O* on the Ag(111)-supported Al monolayer with +2% applied strain by r2SCAN (VASP, free layers: 2, k points: 12, layers: 4) => O chemisorption energy at 1/4 ML -4.66 eV, ν_⊥(O) at 1/4 ML 332 cm⁻¹
oxygen adsorbed on a single atomic layer of molybdenum over rhodium on iridium (111) by the mean of r2SCAN and BEEF-vdW => O chemisorption energy at 1/4 ML -4.23 eV, O adsorption energy (θ = 1/4 → 1/2 ML) -4.18 eV, adsorption energy E_ads of the O added between 1/2 and 1 ML -3.72 eV, adsorbate-induced work function change at 1/4 ML -0.15 eV, ν_⊥(O) at 1/4 ML 519 cm⁻¹, energy of surface–subsurface layer interchange in the presence of chemisorbed O 0.41 eV atom⁻¹
oxygen adsorbed on Ir(111) by HSE06 (our DFT code, free layers: 2, layers: 7, spin orbit: False) => O chemisorption energy at 1/4 ML -1.73 eV
oxygen on a -2% strained niobium (110) surface with a layer of rhodium just beneath the top atomic layer by r2SCAN (VASP, free layers: 3, layers: 6) => O chemisorption energy at 1/4 ML -5.42 eV, O adsorption energy (θ = 1/4 → 1/2 ML) -4.79 eV
oxygen on a monolayer of Rh on Os(0001) by BEEF-vdW (VASP, free layers: 2, k points: 12, layers: 4) => O chemisorption energy at 1/4 ML -1.72 eV, O adsorption energy (θ = 1/4 → 1/2 ML) -1.19 eV
oxygen adsorbed on Cr(110) by r2SCAN (VASP, four layers) => O chemisorption energy at 1/4 ML -4.76 eV, O adsorption energy (θ = 1/4 → 1/2 ML) -3.99 eV
O* on the Re(0001)-supported Al monolayer with +2% applied strain by the mean of r2SCAN and BEEF-vdW => O chemisorption energy at 1/4 ML -4.64 eV, O adsorption energy (θ = 1/4 → 1/2 ML) -4.32 eV, adsorption energy E_ads of the O added between 1/2 and 1 ML -4.87 eV, ν_⊥(O) at 1/4 ML 474 cm⁻¹, energy of surface–subsurface layer interchange in the presence of chemisorbed O 1.2 eV atom⁻¹
oxygen on a monolayer of Ir on Os on Ir(111) at +4% strain by RPA (VASP) => O chemisorption energy at 1/4 ML -1.54 eV, O adsorption energy (θ = 1/4 → 1/2 ML) -1.19 eV